1. Mg2SrH6 (space group P4/mmm), gold replacing magnesium, site fraction 1/8: PET-OMat-S+D3(BJ) (machine-learned potential) ΔE_sub 2.64 eV
2. La2Sr (space group P-3m1): vdW-DF-C09 Debye temperature from elastic wave velocities 139.4 K